formula, system, method, remark, 2D electric polarization along the upward surface normal [pC/m], electrostatic potential step ΔV (upper minus lower vacuum) [V]
an α-In2Se3-type monolayer of Ga2S2Se (S-Ga-Se-Ga-S from the bottom), "relaxed from a polar start, fourfold metal below and sixfold above", HSE06 on r²SCAN+rVV10 geometries, not checked against measurements, -13.34, -1.507